With DFT-PBEsol, we obtain for the (100) surface of In5P4Sb (Imm2) (8.5 Å film) an electron affinity of 3.94 eV.
Calculations on the (110) surface of cubic BaF2 (Fm-3m) (6.5 Å film) with DFT-PBEsol yield an electron affinity of 0.75 eV.
With DFT-HSE06, we obtain for the ZnCd3MgTe5(11-20) surface (R3m, #160) (slab thickness = 9.0 Å) an electron affinity of 3.47 eV.
With SCAN+rVV10, we obtain for the Hg2Cd2MgTe5(010) surface (Imm2, #44) (slab thickness = 9.2 Å) an electron affinity of 4.15 eV.